Task: estimate the PBEsol result for WIrGe (F-43m, no. 216).
Answer: volume 17 Å³/atom